DFT results

| Compound | Symmetry | Method | Result |
|---|---|---|---|
| CrPt2 | I4/mmm, tetragonal | r²SCAN | maximum local magnetic moment 2.82 μ_B; μ0M 0.00 T; absolute DOS spin polarization at EF 0.00 %; min(E_non-FM) − EFM -381.9 meV per magnetic atom |
| PtTi2O6 | Cmmm, orthorhombic | r²SCAN | mean atomic volume 10.6 Å^3/atom |